First-principles data

According to PET-OMat-S (machine-learned potential), Br₂Cl₄Cs₂Sn (space group I4/mmm) (remark: doubtful: the cell and its end members may not have kept one structure) has an energy of mixing from Cs2SnCl6 and Cs2SnBr6 in the Fm-3m structure of 2.487 meV/atom.